Calculated properties

KRhO2 (P6_3/mmc, No. 194) by DFT-r2SCAN -> conduction-band effective mass 1.26 m0